Computed values

According to r2SCAN+rVV10 with HSE06 band edges, a substitutional Ru impurity at the Cd site in CdTe (remark: spin-orbit coupling matters here, and is left out; less sure for a partly filled d or f shell) has a (+2/+1) double donor level above the valence band of 0.32 eV, a (+2/+1) double donor level below the conduction band of 1.25 eV, a (+1/0) donor level above the valence band of 0.71 eV, a (+1/0) donor level below the conduction band of 0.86 eV, a (0/−1) acceptor level above the valence band of 1.08 eV and a (0/−1) acceptor level below the conduction band of 0.49 eV.

According to optB86b-vdW on r2SCAN geometries, vacancy-mediated migration of Ag in Hf (space group No. 194) (substitutional on the Hf site, paired with V_Hf) (remark: the same calculation in r2SCAN missed its lab check on differences between solutes) has an activation energy of diffusion with equilibrium vacancies of 3.12 eV and a diffusion activation energy at constant vacancy concentration of 0.79 eV.

At the r2SCAN+rVV10 level, the reaction Ca-O + NH3 → Ca-NH2 + H-O of one molecule with one Ca-O bond in non-crystalline CaMgSi2O6 (one 2.31 Å site chosen for low transition-state and product energies, attacked Ca having 6 O nearest neighbours, leaving O having 1 Si and 2 Ca, at angles of 108° and 132° to the bond) (remark: a learned potential made the glass; other bonds change too) shows a ZPE(pre-reaction complex) − ZPE(free molecule) − ZPE(empty glass) of 0.15 eV.

At the HISS level, a vacancy–Al defect pair (V(Si)–Al(Si)) in 4H-SiC (on a hexagonal Si lattice site and a quasi-cubic Si lattice site, respectively, total spin moment 3 μB in the -2 charge state and 2 μB in the -3 charge state) (remark: the spin is unsure; the pair isn't bound at some charges; such values missed their lab check) shows an emission linewidth at 0 K for hole capture by the -3 charge state of 0.41 eV.

At the binary-encounter-Bethe (BEB) theory on G0W0 levels//ωB97X-D3(BJ) level, gaseous Nb(NMe2)4 (name: tetrakis(dimethylamido)niobium) (remark: not checked against measurements) shows an electron-impact ionization rate constant (Maxwellian EEDF, T_e = 2 eV) of 2.7e-15 m³/s, an electron-impact ionization rate constant (Maxwellian EEDF, T_e = 3 eV) of 1.4e-14 m³/s, an electron-impact ionization rate constant (Maxwellian EEDF, T_e = 5 eV) of 7.2e-14 m³/s and an electron-impact ionization rate constant (Maxwellian EEDF, T_e = 10 eV) of 3.2e-13 m³/s.

At the r2SCAN+rVV10//rev-vdW-DF2 level, H transfer to the surface (SiH3N(CH3)2* → SiH2N(CH3)2* + H*) on the Si-terminated (112) slab of tetragonal MoSi2 with a preadsorbed Cl layer of 8.1 atoms nm⁻² (in-plane cell area 1.24 nm²) (remark: the same calculation in rev-vdW-DF2 missed its lab check on clean surfaces' barriers; the layer has a lower arrangement that the search missed; the saddle has no imaginary mode on a rigid slab; the surface itself rearranges; may include a further rebuilding of the surface) shows a transition-state energy referenced to the vapour-phase reactant of 1.12 eV.

According to r2SCAN molecular dynamics, the recoil ejection of Hf from the surface of clean m-HfO2(-111) (kick 25° from the outward normal at a random open azimuth to the Hf atom, which has 6 Hf-O bonds to the surface and lies 0.91 Å below the highest atom, 1.31 nm² cell at 0 K, one trajectory after a recoil of 28.91 eV, the departing fragment being the kicked atoms with any ligands that hung on them, less any that have broken away) (remark: may be off, as the trajectory didn't conserve energy well) has a sum of the atomic-sphere magnetic moments of the departing fragment at 304.28 fs of 0.00 Bohr magnetons and a sum of the atomic-sphere magnetic moments of the departing fragment at 346.73 fs of 0.00 Bohr magnetons.

At the rev-vdW-DF2 level, Co(CO)4* on Co/Si-terminated CoSi(100) precovered with 4.3 I*/nm² (in-plane cell area 1.17 nm²) (remark: it may split as it lands) shows a net Bader charge of the adsorbate of -0.45 e, a change in surface work function after adsorption of 0.17 eV and a maximum harmonic vibrational wavenumber of the adsorbate of 2022 cm^-1.